Calculated properties

- Hf2BO8P (space group I-4m2), temperature: 300: Boltzmann equation in r2SCAN directionally averaged lattice thermal conductivity κL at 300 K from the r2SCAN phonon BTE 18.26 W m-1 K-1, lowest directional κL at 300 K (r2SCAN) 17.0 W m-1 K-1, max-to-min anisotropy ratio of the phonon thermal conductivity at 300 K from r²SCAN BTE calculations 1.22, average relative linewidth ⟨Γ/ω⟩ at 300 K from the r2SCAN phonon Boltzmann equation 1.05 %, fraction of the phonon thermal conductivity carried by interband tunneling at 300 K (r2SCAN BTE) 2.24 %
- zircon-type yttrium orthovanadate, temperature: 300: Boltzmann equation in r2SCAN directionally averaged lattice thermal conductivity κL at 300 K from the r2SCAN phonon BTE 9.29 W m-1 K-1, lowest directional κL at 300 K (r2SCAN) 8.20 W m-1 K-1, max-to-min anisotropy ratio of the phonon thermal conductivity at 300 K from r²SCAN BTE calculations 1.41, average relative linewidth ⟨Γ/ω⟩ at 300 K from the r2SCAN phonon Boltzmann equation 1.86 %, fraction of the phonon thermal conductivity carried by interband tunneling at 300 K (r2SCAN BTE) 4.89 %; vs observed: thermal conductivity 7 W/(m K) (single crystal, along a, undoped, approximate literature average)
- BeSiO3 (space group Cc), temperature: 300: Boltzmann equation in r2SCAN directionally averaged lattice thermal conductivity κL at 300 K from the r2SCAN phonon BTE 27.81 W m-1 K-1, lowest directional κL at 300 K (r2SCAN) 24.1 W m-1 K-1, max-to-min anisotropy ratio of the phonon thermal conductivity at 300 K from r²SCAN BTE calculations 1.41, average relative linewidth ⟨Γ/ω⟩ at 300 K from the r2SCAN phonon Boltzmann equation 0.87 %, fraction of the phonon thermal conductivity carried by interband tunneling at 300 K (r2SCAN BTE) 0.86 %
- In3AgSb2Te2 (space group P-4m2), temperature: 300: Boltzmann equation in r2SCAN+rVV10 (remark: without scattering by electrons) directionally averaged lattice thermal conductivity κL at 300 K from the r2SCAN phonon BTE 2.54 W m-1 K-1, lowest directional κL at 300 K (r2SCAN+vdW) 1.74 W m-1 K-1, r2SCAN+rVV10 anisotropy ratio (max/min) of the lattice thermal conductivity at 300 K 1.7
- CoNaGeO4 (space group P21/m), temperature: 300: Boltzmann equation in r2SCAN directionally averaged lattice thermal conductivity κL at 300 K from the r2SCAN phonon BTE 14.38 W m-1 K-1, lowest directional κL at 300 K (r2SCAN) 3.21 W m-1 K-1, κL,max/κL,min (r2SCAN, 300 K) 6.3, mean relative phonon linewidth at 300 K (r2SCAN) 1.1 %, fraction of the phonon thermal conductivity carried by interband tunneling at 300 K (r2SCAN BTE) 2.52 %
- Cs2TlCdGaTe4 (space group P212121), temperature: 300: Boltzmann equation in r2SCAN directionally averaged lattice thermal conductivity κL at 300 K from the r2SCAN phonon BTE 0.19 W m-1 K-1, r2SCAN BTE phonon thermal conductivity κph in the direction of poorest heat conduction at 300 K 0.16 W m-1 K-1, max-to-min anisotropy ratio of the phonon thermal conductivity at 300 K from r²SCAN BTE calculations 1.55, mean relative phonon linewidth at 300 K (r2SCAN) 6.1 %, off-diagonal share of κ_lat at 300 K with the r2SCAN meta-GGA 47 %
- IrSbAs (space group P21/c), temperature: 300: Boltzmann equation in r2SCAN+rVV10 directionally averaged lattice thermal conductivity κL at 300 K from the r2SCAN phonon BTE 25.72 W m-1 K-1, r2SCAN BTE phonon thermal conductivity κph in the direction of poorest heat conduction at 300 K 24.80 W m-1 K-1, max-to-min anisotropy ratio of the phonon thermal conductivity at 300 K from r²SCAN BTE calculations 1.07, average relative linewidth ⟨Γ/ω⟩ at 300 K from the r2SCAN phonon Boltzmann equation 0.25 %, fraction of the phonon thermal conductivity carried by interband tunneling at 300 K (r2SCAN BTE) 0.34 %
- Cu2ZnTiTe4 (space group P-42m), temperature: 300: Boltzmann equation in r2SCAN directionally averaged lattice thermal conductivity κL at 300 K from the r2SCAN phonon BTE 5.05 W m-1 K-1, r2SCAN BTE phonon thermal conductivity κph in the direction of poorest heat conduction at 300 K 5.02 W m-1 K-1, max-to-min anisotropy ratio of the phonon thermal conductivity at 300 K from r²SCAN BTE calculations 1.01, average relative linewidth ⟨Γ/ω⟩ at 300 K from the r2SCAN phonon Boltzmann equation 0.99 %, fraction of the phonon thermal conductivity carried by interband tunneling at 300 K (r2SCAN BTE) 0.86 %
- ordered Ge0.25Si0.75C (space group I-42m), temperature: 300, grain: 20: Boltzmann equation in r2SCAN directionally averaged lattice thermal conductivity κL at 300 K from the r2SCAN phonon BTE 182.08 W m-1 K-1, r2SCAN BTE phonon thermal conductivity κph in the direction of poorest heat conduction at 300 K 177.28 W m-1 K-1, max-to-min anisotropy ratio of the phonon thermal conductivity at 300 K from r²SCAN BTE calculations 1.04, average relative linewidth ⟨Γ/ω⟩ at 300 K from the r2SCAN phonon Boltzmann equation 0.17 %, fraction of the phonon thermal conductivity carried by interband tunneling at 300 K (r2SCAN BTE) 0.06 %, mean phonon thermal conductivity κph at 300 K and 20 nm grain size calculated with the r2SCAN functional 15.2 W m-1 K-1
- In2HgTe4 (space group P-42m), temperature: 300: Boltzmann equation in r2SCAN+rVV10 directionally averaged lattice thermal conductivity κL at 300 K from the r2SCAN phonon BTE 1.73 W m-1 K-1, r2SCAN BTE phonon thermal conductivity κph in the direction of poorest heat conduction at 300 K 1.42 W m-1 K-1, max-to-min anisotropy ratio of the phonon thermal conductivity at 300 K from r²SCAN BTE calculations 1.32, average relative linewidth ⟨Γ/ω⟩ at 300 K from the r2SCAN phonon Boltzmann equation 1.87 %, fraction of the phonon thermal conductivity carried by interband tunneling at 300 K (r2SCAN BTE) 3.31 %
- Ga2BeO4 (space group R-3), temperature: 300: Boltzmann equation in r2SCAN directionally averaged lattice thermal conductivity κL at 300 K from the r2SCAN phonon BTE 14.22 W m-1 K-1, r2SCAN BTE phonon thermal conductivity κph in the direction of poorest heat conduction at 300 K 11.61 W m-1 K-1, max-to-min anisotropy ratio of the phonon thermal conductivity at 300 K from r²SCAN BTE calculations 1.67, average relative linewidth ⟨Γ/ω⟩ at 300 K from the r2SCAN phonon Boltzmann equation 0.73 %, fraction of the phonon thermal conductivity carried by interband tunneling at 300 K (r2SCAN BTE) 3.97 %
- Ta2BeSiO8 (space group I-4m2), temperature: 300: Boltzmann equation in r2SCAN directionally averaged lattice thermal conductivity κL at 300 K from the r2SCAN phonon BTE 14.18 W m-1 K-1, r2SCAN BTE phonon thermal conductivity κph in the direction of poorest heat conduction at 300 K 12.47 W m-1 K-1, max-to-min anisotropy ratio of the phonon thermal conductivity at 300 K from r²SCAN BTE calculations 1.21, average relative linewidth ⟨Γ/ω⟩ at 300 K from the r2SCAN phonon Boltzmann equation 1.40 %, fraction of the phonon thermal conductivity carried by interband tunneling at 300 K (r2SCAN BTE) 3.00 %